Simulation summary

| compound | symmetry | functional | remark | mixing enthalpy with respect to R-3m YCuO2 and R-3m InCuO2 [meV/atom] |
|---|---|---|---|---|
| monoclinic YInCu2O4 | P2/m, monoclinic | HSE06 | doubtful: it includes the strain energy of another functional's geometry | 25.72 |